Simulation summary

| Formula | System | Functional | Remark | Quadrupole coupling C_Q of ⁶⁷Zn [MHz] |
|---|---|---|---|---|
| amorphous Ga-Zn oxide (Ga:Zn = 1:5) | Zn atom (bonded to 4 O; 3.83 Å from the defect) at interstitial H (charge +1; as a hydroxyl; nearest metals Zn at 2.5 Å, Zn at 2.5 Å, Ga at 2.7 Å, Zn at 2.9 Å and Zn at 3.3 Å) | HSE06 on r2SCAN geometries | such values missed their lab check; a learned potential made the glass; the sign means little, as η is near 1 | -18.5 |